DFT (r2SCAN) predicts that In migration by the vacancy mechanism in RuSi (space group Pm-3m) (on Si's site, paired with a vacancy of Si, rich limits set by the pure elements or spontaneous vacancies, ignoring other compounds) (remark: this method missed its lab check; diffusion in real samples may be far faster) has a diffusion activation energy at the equilibrium vacancy concentration under Ru-rich conditions of 2.39 eV and a diffusion activation energy at the equilibrium vacancy concentration under Si-rich conditions of 2.66 eV.
DFT (r2SCAN) gives an excess hydrogen atom in a-Ru37Ta37N26 (ground-state site, average across supercells) (remark: a learned potential made the glass) a minimum H–host separation of 1.77 Å and a first-shell coordination number of H of 2.7.
rev-vdW-DF2 predicts that the surface reaction H2O2(ads) → 2 OH(ads) on Ir(111) with CO preadsorbed at a coverage of 7.8 nm⁻² (simulation cell of 1.03 nm² in the surface plane) (remark: the layer rearranges into a higher form than its reference, and a lower one may exist) has a breaking O–O bond length in the transition state of 1.54 Å, an imaginary frequency of the transition state (magnitude, rigid slab) of 268 cm^-1, a net Bader charge of the adsorbate at the transition state of 0.03 e and a ZPE(TS) − ZPE(reactant state) of -0.05 eV.
DD-r2SCAN predicts that an oxygen vacancy (V_O) in tetragonal ZrSiO4 (zirconium(IV) silicate) (space group #141) (spin magnetic moments of 0 and 1 μB in charge states +2 and +1, respectively) (remark: one charge is never the lowest (negative U); such values missed their lab check) has a reorganization energy in charge state +2, from the optimized geometry of charge state +1 of 2.75 eV and a reorganization energy in charge state +1, from the optimized geometry of charge state +2 of 1.76 eV.
a mean-field microkinetic model on rev-vdW-DF2 (worse than guessing on published processes) predicts that thermal ALD of Rh on Rh(211) using Rh(CH2CHCH2)(CO)2 and O3 (doses: 10 Pa for 2 s then 100 Pa for 10 s, with 5 s purges) (remark: this model missed its lab check; every site acts as a step edge in the model; the precursor already loosens a ligand as it lands; the model has no sink for the precursor's carbon, so any that stays limits growth; crowding rests on a rough rule; saturation is unsure, as dense layers rebuild the surface; rests on which adsorbates are assumed to crowd each other; the precursor may go on decomposing, so the real window may end far lower; the film may be impure) has an ALD window lower temperature limit, 50–400 °C scan of 200 °C.
transition-state theory on HSE06-D3(BJ)//r2SCAN+rVV10 predicts that the reaction SiHCl* → SiH* + Cl* (decomposition of an adsorbed fragment; the group's Cl moves to a surface Ge atom that is three or more bonds from its site) bridging neighbouring atoms of two dimers in one row (Ge and Ge) on Ge-terminated Si(001)-(2×1), clean apart from the reaction site, with Ge as the top atomic layer (2.36 nm² slab cell) (remark: r2SCAN+rVV10 missed its lab check on barriers; the reference surface relaxed to a lower form) has a lg(k/s⁻¹) at 400 °C of 5.2, a lg(k/s⁻¹) at 600 °C of 6.9, a lg(k/s⁻¹) at 800 °C of 8.1 and a lg(k/s⁻¹) at 1000 °C of 8.8.
DFT (r2SCAN) predicts that an extra F atom in amorphous Ti37Al27C36 (in one cell, at the most stable site, with nearby atoms Al 1.90, Ti 2.14, Ti 2.38 Å away, without zero-point energy) (remark: not checked against measurements; a site's energy may be too low, if the glass itself settled; a cell of the glass isn't fully settled; a most stable site has a host atom moved to another place, and a lower one may have been missed; a learned potential made the glass) has an energy of solution per solute atom at the most favorable site with respect to gas-phase F2 of -4.37 eV.
rev-vdW-DF2 gives cyclic CCHCHCHCH adsorbed on Al-terminated Ni2Al3(10-11) a net adsorbate charge (Bader partitioning of the electron density) of -1.48 e, a change in work function due to adsorption of one adsorbate per 1.21 nm² of 0.02 eV and a highest adsorbate normal-mode frequency (harmonic approximation) of 3127 cm^-1.
PBEsol on HSE06 geometries predicts that a pair made of nitrogen substituting for oxygen and gallium substituting for hafnium (N_O–Ga_Hf) in HfZrO4 (hafnium zirconate) (space group #7) (polar orthorhombic phase, Hf and Zr in alternate (001) planes, charge +1, spin 1/2, on the O site with 2 Hf and 1 Zr at a mean 2.11 Å, about C1 symmetry, nucleus: O with 1 N at 1.38 Å, 1 Hf at 2.14 Å and 1 Zr at 2.31 Å, 1.38 Å from the atom with the most spin) has an a_iso(¹⁷O) of -3.33 MHz, an anisotropic part b of the ¹⁷O hyperfine interaction (A∥ = a_iso + 2b) of -23.9 MHz, an oxygen-17 quadrupole coupling constant (QCC) of -11.0 MHz and a Voronoi spin population of the atom of 0.139 electrons.
PBEsol ΔSCF on r2SCAN+rVV10 geometries predicts that an N atom (in C2H7N, which has no bond to the surface; bonded to H and 2 C; accepting an H bond from O, donating an H bond to O) of reacted Hf(NMe2)4 (split into C6H19HfN3 (with H from the slab, on Hf and O) and C2H7N (with H from the slab, with no bond to the surface)) on hydroxylated monoclinic (-111) HfO2 with surface densities of 2.3 × 10¹⁴ cm⁻² terminal OH, 2.3 × 10¹⁴ cm⁻² bridging OH and 2.3 × 10¹⁴ cm⁻² H2O (θ = 0.76 nm⁻²) (remark: its lab check passed, but had no case like this; other products may be lower) has a N 1s core-level binding energy (CLBE, from the surface's pre-adsorption vacuum level, aligned to one measured peak) of 404.85 eV.
r2SCAN+rVV10 gives the reaction N-SiH3* + N2H4 → N-SiH2(NHNH2)* + H2 (co-reactant's ligand exchange; following N-H* + SiH3(NiPr2) → N-SiH3* + HNiPr2; the grafted Si is bonded to one NH of the surface) on β-phase Si3N4(0001) at coverages of 6.0 NH2 nm⁻² and 6.0 NH nm⁻² (periodic cell with a 1.50 nm² cross section) a zero-point correction to the adsorption energy of the unreacted molecule of 0.04 eV and a ZPE(separated products) − ZPE(separated reactants) of -0.19 eV.
rev-vdW-DF2//r2SCAN+rVV10 gives the reaction WF5* → WF4* + F* (further dissociation; following WF6 → WF5* + F*; the grafted W is bonded to five Co of the surface) on uncovered Co(0001) surface (0.84 nm² slab cell) (remark: not checked against measurements) an activation energy of 0.11 eV and a reverse barrier of 0.36 eV.
PBEsol on r2SCAN geometries predicts that an extra Hf atom in amorphous Ru80P20 (relaxed from the largest voids, mean over sites) (remark: not checked against measurements; a learned potential made the glass; other atoms move most in some hops) has an E_sol at the saddle point of the easiest hop, referenced to bulk Hf of 1.21 eV.
DFT (r2SCAN) predicts that one carbon atom captured by a single vacancy in tetragonal Ta (elemental tantalum) (space group #136) (lowest-energy Ta site, C with 7 Ta neighbours, surrounding Ta atoms displaced from ideal lattice positions) (remark: rough, from a coarse k-mesh) has a defect relaxation volume of -6.4 Å³.
RPBE//r2SCAN+rVV10 gives the reaction N-Ta(NtBu)(NEt2)2* + NH2 → N-Ta(NtBu)(NEt2)(NEtCHMe)* + NH3 (hydrogen abstraction by a radical; following N-H* + Ta(NtBu)(NEt2)3 → N-Ta(NtBu)(NEt2)2* + HNEt2; the grafted Ta is bonded to one N of the surface) on θ-phase TaN(0001) with one monolayer of NH occupying the lattice sites of the next N layer (0.89 nm² slab cell) (remark: not checked against measurements; a structure isn't fully relaxed; its electronic state is in doubt) a reactant adsorption energy (negative if bound) of -0.18 eV, an energy of the separated products relative to the separated reactants of -1.20 eV, an energy of the separated products relative to the separated reactants, at the best site found of -1.99 eV and an E(adsorbed products) − E(separated reactants), before desorption of -1.14 eV.
PBEsol on HSE06 geometries predicts that S on C's site next to a vacancy of Si in 4H-SiC (space group P63mc) (4H polytype, charge 0, spin 1, on the hexagonal site of C and the hexagonal site of Si, about Cs symmetry, nucleus: Si with 4 C at 1.83 to 1.91 Å, 1.83 Å from the atom with the most spin, mean of 2 alike, the lower in isotropic coupling's size of 2 such) has a Voronoi spin population of the atom of 0.014 electrons.
rev-vdW-DF2 gives AlI3 adsorbed on Al/Sc-terminated Al3Sc(111) precovered with 8.6 Cl per nm² (1.16 nm² cell) a longest aluminum-iodine bond length in the adsorbate of 2.52 Å.
rev-vdW-DF2 predicts that the transition-state structure for O diffusing into the Ru(10-10) slab (14.4 at./nm² of adsorbed O (10 per simulation cell), path linking the weakest-bound atom's most stable surface and subsurface (to 2.15 Å depth) sites, others as surface spectators) has a largest O-induced displacement of a host atom (all O atoms in the cell combined) of 1.26 Å and a host-lattice strain energy per cell due to all O atoms of 4.79 eV.
DD-PBE0 on HSE06 geometries gives a pair made of a gallium vacancy and tin substituting for gallium (V_Ga–Sn_Ga) in GaN (gallium mononitride) (charge 0, spin 1, about Cs symmetry, nucleus: Sn with 4 N at 1.98 to 2.11 Å, part of the defect, 4.62 Å from the atom with the most spin) a Voronoi spin population of the atom of 0.001 electrons.
RPBE//rev-vdW-DF2 predicts that the reaction SiH3N(CH3)2* → N(CH3)2* + SiH3* on Si-terminated CoSi2(111) precovered with 2.7 Me-amd per nm² (1.49 nm² cell, Me-amd: N,N'-dimethylacetamidinate) (remark: the layer has a lower arrangement that the search missed; the layer rearranges into a higher form than its reference, and a lower one may exist; only an estimate, as no saddle converged; it binds differently on the clean surface; the clean surface's cell may differ in width; the clean surface's value is doubtful) has a ΔE_TS relative to the clean surface (gas-phase reference for both) of 2.12 eV.
B3LYP-D4/C-PCM gives the third transition state in the aqueous cleavage of the Si-H bond of Si(OH)-H on an edge of a ten-atom cage cut from silicon and capped with H, as on a (100) face (a cluster model of silicon) by water (helped by NH3) (3 further explicit waters, etchant at 1 mol/L, associative path; at this point: H transfer) a Si–H(leaving group) distance of 3.411 Å and a magnitude of the imaginary wavenumber of 1122 cm^-1.
HISS predicts that O-site N near the a-HfO2/a-InGa3Zn2O8 interface (distance to interface 1 = 6.4 Å, in a-InGa3Zn2O8, nearest neighbors 2 × Ga, 1 × In) (remark: one site in one model; the same calculation in HSE06 missed its lab check) has a (+1/0) charge transition level above the VBM of amorphous InGa3Zn2O8 of 2.01 eV and a (0/-1) charge transition level above the VBM of amorphous InGa3Zn2O8 of 2.32 eV.
optB86b-vdW predicts that a heterostructure of monolayer SnSe2 on polar monolayer CuBiP2Se6 (cells: √3×√3 on 1×1, rotation: 30°, strained to fit: polar layer, its dipole: toward SnSe2, its contact side: with Cu) (remark: not checked against measurements) has an E_CBM(SnSe2) − E_vac(below the polar layer) of -5.440 eV.
RPBE ΔSCF on r2SCAN+rVV10 geometries gives an F atom (bonded to 3 Mo of the surface; one of 4 alike) of reacted SF4 (split into S (on Mo) and 4 × F (on Mo)) on pristine molybdenum (110) substrate (θ = 0.89 nm⁻²) (remark: its lab check passed, but had no case like this; other products may be lower) a F 1s BE (vs. E_F, one-point calibration to experiment) of 684.64 eV.